First-principles data

compound, system, theory, remark, "log10(r_net / s⁻¹) per site at 150 °C, competing reactions neglected", "log10(r_net / s⁻¹) per site at 250 °C, competing reactions neglected", "log10(r_net / s⁻¹) per site at 350 °C, competing reactions neglected"
methyl-functionalized amorphous SiO2 (model of SiOCH) with 2.8 Si-CH3/nm² and 1.4 OH/nm², "reaction O-H* + Ru(dmpd)2 → O-Ru(dmpd)* + Hdmpd (Ru(dmpd)2 = bis(2,4-dimethylpentadienyl)ruthenium) at a full inhibitor layer of bis(dimethylamino)dimethylsilane (bound by SiMe2(NMe2)2 + H* → SiC4H12N* + C2H7N; 0.7 per nm²), in-plane cell area 1.45 nm², pressure of the gas 10 Pa", transition-state theory on optB88-vdW//r²SCAN+rVV10, "not checked against measurements; a higher saddle may lie on the way; from a constrained structure, not a true saddle; one patch of a glass that a learned potential made; the slab may have a lower form; the true top may be higher; with estimated vibrations", -23.9, -19.5, -16.5